First-principles data

Crystal; Symmetry; System; Theory; Remark; Result
K2TaNbO6; Imm2; -1% biaxial strain in the (010) plane; DFT-PBEsol; doubtful: the cell's symmetry or starting geometry may have kept it from a lower structure; strain energy 2.638 meV per atom
trigonal PdLiKCl₆; #149; ε_biax = -1.6% in the (112̄0) plane; PET-OMat-S (machine-learned potential); -; "strain energy 0.993 meV per atom; direction-averaged in-plane stress σip (positive for tension) -0.374 GPa"
monoclinic NaICl₂; #15; ε_biax = +1% in the (001) plane; DFT-r2SCAN; -; "strain energy 0.376 meV per atom; direction-averaged in-plane stress σip (positive for tension) 0.192 GPa"
AlGa3P2Sb2; C2; -3% biaxial strain in the (100) plane; DFT-PBEsol; -; "strain energy 15.15 meV per atom; direction-averaged in-plane stress σip (positive for tension) -3.492 GPa"
rhombohedral ordered Sn₀.₉Si₀.₁; #160; ε_biax = +3% in the (0001) plane, all other strains zero; PET-MAD-S 1.6 (machine-learned potential); -; "strain energy 17.88 meV per atom; direction-averaged in-plane stress σip (positive for tension) 2.644 GPa"
tetragonal WTaGeSi₃; #99; ε_biax = -1.6% in the (100) plane; PET-MAD-S 1.6 (machine-learned potential); -; "strain energy 9.178 meV per atom; direction-averaged in-plane stress σip (positive for tension) -6.671 GPa"
tetragonal Bi₂Cu₂O₂SSe; #99; uniaxially strained by -1.2% along [001]; r²SCAN+D4; -; "strain energy 0.652 meV per atom; uniaxial tensile stress (negative in compression) -0.890 GPa"
trigonal Sb₄Se₄BrCl₃; #156; uniaxially strained by -2.4% along [11̄00]; r²SCAN+D3(BJ); -; "strain energy 2.388 meV per atom; uniaxial tensile stress (negative in compression) -1.063 GPa"
TiGaB; P-6m2; +1% biaxial strain in the (0001) plane; MACE-MPA-0 (machine-learned potential); -; "strain energy 3.541 meV per atom; direction-averaged in-plane stress σip (positive for tension) 4.478 GPa"
orthorhombic ZnBaO₂; #63; ε_biax = +2% in the (010) plane; DFT-r2SCAN; -; "strain energy 6.613 meV per atom; direction-averaged in-plane stress σip (positive for tension) 3.326 GPa"
KRb3Pd2H4; Amm2; -2.4% uniaxial strain along [010]; DFT-r2SCAN; -; "strain energy 1.541 meV per atom; uniaxial tensile stress (negative in compression) -0.923 GPa"
rhombohedral ordered In₀.₇₅Al₀.₂₅As; #160; +2.4% [112̄0] uniaxial strain, lateral dimensions fixed; DFT-r2SCAN; -; "strain energy 5.124 meV per atom; uniaxial tensile stress (negative in compression) 2.480 GPa"
CsCl-type InRh; -; ε_biax = -3% in the (001) plane; DFT (LDA); doubtful; strain energy -4.581 meV per atom
AgCNS; R3m; +1.5% uniaxial strain along [1-100]; r²SCAN+SOC; -; "strain energy 0.127 meV per atom; uniaxial tensile stress (negative in compression) 0.123 GPa"
InGa2Al2As5; I-4m2; +3% uniaxial strain along [110]; DFT-PBEsol; -; "strain energy 4.691 meV per atom; uniaxial tensile stress (negative in compression) 2.172 GPa"
SnSi6C; Pm; -2.25% biaxial strain in the (100) plane, other dimensions held; DFT-PBEsol; -; "strain energy 14.65 meV per atom; direction-averaged in-plane stress σip (positive for tension) -5.971 GPa"